First-principles data

DFT-r2SCAN gives the interface between Ta3B4 and c-BN(001) an interface energy per unit area of 4.56 J/m². DFT-r2SCAN gives the interface between Y2In and AlGaAs2(110) an interface energy per unit area of -1.42 J/m². DFT-r2SCAN predicts that the interface between Hf2Si and Si(110), with segregated Mo has an interface energy per unit area of 0.86 J/m². DFT-r2SCAN predicts that the interface between NiAs2 and ZnO(10-10) has an interface energy per unit area of 1.52 J/m². DFT-r2SCAN predicts that the interface between VIr and AlN(000-1) has an interface energy per unit area of 2.10 J/m². DFT-r2SCAN predicts that the interface between NiAs and 4H-SiC(000-1) has an interface energy per unit area of 1.28 J/m². DFT-r2SCAN gives V3Si on Si(001), with segregated La an interface energy per unit area of 0.73 J/m². DFT-r2SCAN gives the interface between Co2Si and BeTe(001) an interface energy per unit area of 1.80 J/m². DFT-r2SCAN predicts that La on InAlP2(001) has an interface energy per unit area of -2.93 J/m². DFT-r2SCAN gives the interface between LaGe and H-terminated diamond(110) an interface energy per unit area of 0.24 J/m². DFT-r2SCAN gives the interface between TiAl and BP(110) an interface energy per unit area of 0.91 J/m². DFT-r2SCAN gives the interface between AuGa and diamond(111) an interface energy per unit area of 3.53 J/m².